Ca3Ni6Zn2 (space group Im-3m) by DFT-r2SCAN → reflectance (450 nm) 58 %, reflectance (550 nm) 59 %, reflectance (633 nm) 56 %, reflectance (650 nm) 57 %
Tl2Sn3Te4 (space group C2/m, #12) by r2SCAN+rVV10 → reflectance (450 nm) 63 %, reflectance (550 nm) 59 %, reflectance (633 nm) 60 %, reflectance (650 nm) 59 %
La4RhPTe2 (space group P2/m, #10) by r2SCAN+rVV10 → reflectance (450 nm) 37 %, reflectance (550 nm) 37 %, reflectance (633 nm) 35 %, reflectance (650 nm) 35 %
Sc3Zr3TiN8 (space group R-3m) by DFT-r2SCAN → reflectance (450 nm) 36 %, reflectance (550 nm) 27 %, reflectance (633 nm) 21 %, reflectance (650 nm) 19 %
Pd8GaSn2 (space group Immm, #71) by DFT-r2SCAN → reflectance (450 nm) 57 %, reflectance (550 nm) 61 %, reflectance (633 nm) 62 %, reflectance (650 nm) 63 %
BaPt3Au2 (space group P6/mmm, #191) by DFT-r2SCAN → reflectance (450 nm) 51 %, reflectance (550 nm) 57 %, reflectance (633 nm) 60 %, reflectance (650 nm) 60 %
MgNiZn (space group Imma, #74) by DFT-r2SCAN → reflectance (450 nm) 56 %, reflectance (550 nm) 51 %, reflectance (633 nm) 55 %, reflectance (650 nm) 55 %
Co5Ga4Ge (space group P4/mmm, #123) by DFT-r2SCAN → reflectance (450 nm) 44 %, reflectance (550 nm) 47 %, reflectance (633 nm) 48 %, reflectance (650 nm) 49 %
CaYIr2Ge4 (space group Immm, #71) by DFT-r2SCAN → reflectance (450 nm) 43 %, reflectance (550 nm) 43 %, reflectance (633 nm) 47 %, reflectance (650 nm) 47 %
Nb2Cr3Ir (space group P63/mmc, #194) by DFT-r2SCAN → reflectance (450 nm) 58 %, reflectance (550 nm) 59 %, reflectance (633 nm) 61 %, reflectance (650 nm) 61 %
Ti2Pd9Ag (space group P4/mmm) by DFT-r2SCAN → reflectance (450 nm) 64 %, reflectance (550 nm) 63 %, reflectance (633 nm) 67 %, reflectance (650 nm) 67 %
Y2IrAgGa4 (space group Amm2) by DFT-r2SCAN → reflectance (450 nm) 45 %, reflectance (550 nm) 51 %, reflectance (633 nm) 51 %, reflectance (650 nm) 51 %
Sc2MgBi (space group P4/mmm, #123) by DFT-r2SCAN → reflectance (450 nm) 50 %, reflectance (550 nm) 52 %, reflectance (633 nm) 55 %, reflectance (650 nm) 56 %
Ga7Sn (space group Fm-3m, #225) by DFT-r2SCAN → reflectance (450 nm) 92 %, reflectance (550 nm) 92 %, reflectance (633 nm) 91 %, reflectance (650 nm) 91 %
Hf6PdBi2 (space group P-62m, #189) by DFT-r2SCAN → reflectance (450 nm) 48 %, reflectance (550 nm) 51 %, reflectance (633 nm) 55 %, reflectance (650 nm) 57 %
YbSiO3 (space group Pm-3m, #221) by DFT-r2SCAN → reflectance (450 nm) 15 %, reflectance (550 nm) 14 %, reflectance (633 nm) 14 %, reflectance (650 nm) 14 %
CaPtGe2 (space group Immm, #71) by DFT-r2SCAN → reflectance (450 nm) 44 %, reflectance (550 nm) 48 %, reflectance (633 nm) 50 %, reflectance (650 nm) 50 %
Zr2ZnGa3 (space group R-3m, #166) by DFT-r2SCAN → reflectance (450 nm) 51 %, reflectance (550 nm) 54 %, reflectance (633 nm) 54 %, reflectance (650 nm) 53 %
V2Mn (space group I4/mmm, #139) by DFT-r2SCAN → reflectance (450 nm) 59 %, reflectance (550 nm) 60 %, reflectance (633 nm) 60 %, reflectance (650 nm) 59 %
CuAgIn2 (space group Amm2, #38) by DFT-r2SCAN → reflectance (450 nm) 78 %, reflectance (550 nm) 76 %, reflectance (633 nm) 76 %, reflectance (650 nm) 76 %
LaPd2Bi2 (space group P4/nmm) by r2SCAN+rVV10 → reflectance (450 nm) 45 %, reflectance (550 nm) 52 %, reflectance (633 nm) 49 %, reflectance (650 nm) 49 %
Mg2Ni3Ir (space group R-3m, #166) by DFT-r2SCAN → reflectance (450 nm) 61 %, reflectance (550 nm) 64 %, reflectance (633 nm) 66 %, reflectance (650 nm) 65 %
BaCu3Ga2 (space group Cmcm, #63) by DFT-r2SCAN → reflectance (450 nm) 50 %, reflectance (550 nm) 54 %, reflectance (633 nm) 57 %, reflectance (650 nm) 58 %
Eu2ZnGa (space group Fm-3m, #225) by DFT-r2SCAN → reflectance (450 nm) 58 %, reflectance (550 nm) 51 %, reflectance (633 nm) 50 %, reflectance (650 nm) 50 %
Ba2Ir4Sn3Sb (space group P-4m2, #115) by DFT-r2SCAN → reflectance (450 nm) 45 %, reflectance (550 nm) 49 %, reflectance (633 nm) 53 %, reflectance (650 nm) 54 %
Mg2Au2Bi (space group P4/mbm, #127) by DFT-r2SCAN → reflectance (450 nm) 74 %, reflectance (550 nm) 75 %, reflectance (633 nm) 72 %, reflectance (650 nm) 71 %
La2Pt6GeB (space group I4mm, #107) by DFT-r2SCAN → reflectance (450 nm) 51 %, reflectance (550 nm) 53 %, reflectance (633 nm) 60 %, reflectance (650 nm) 62 %
La2Pd6Si (space group R-3m, #166) by DFT-r2SCAN → reflectance (450 nm) 49 %, reflectance (550 nm) 49 %, reflectance (633 nm) 48 %, reflectance (650 nm) 48 %
CaInGa (space group P-6m2) by DFT-r2SCAN → reflectance (450 nm) 64 %, reflectance (550 nm) 69 %, reflectance (633 nm) 68 %, reflectance (650 nm) 66 %
Y2NiRuZn (space group Imm2) by DFT-r2SCAN → reflectance (450 nm) 56 %, reflectance (550 nm) 50 %, reflectance (633 nm) 50 %, reflectance (650 nm) 51 %
Pd2Pt8In (space group C2/m, #12) by DFT-r2SCAN → reflectance (450 nm) 66 %, reflectance (550 nm) 71 %, reflectance (633 nm) 73 %, reflectance (650 nm) 73 %
SrCaAgZn (space group Amm2, #38) by DFT-r2SCAN → reflectance (450 nm) 61 %, reflectance (550 nm) 71 %, reflectance (633 nm) 67 %, reflectance (650 nm) 68 %